Simulation summary

According to r²SCAN, Y on Ge's site in diamond-cubic Ge in Fd-3m (at the measured lattice, charge -1) has a q_Bader(Ge) for one atom 1.5 Å from the defect center of -0.13 e, a Ge Bader charge (mean of 3 atoms, 2.5 Å from defect centre) of -0.23 e, a Ge Bader charge (mean of 3 atoms, 3.9 Å from defect centre) of -0.32 e, a Ge Bader charge (mean of 5 atoms, 4.0 Å from defect centre) of 0.01 e, a Ge Bader charge (mean of 2 atoms, 4.6 Å from defect centre) of 0.00 e and a Ge Bader charge (mean of 5 atoms, 4.7 Å from defect centre) of -0.02 e.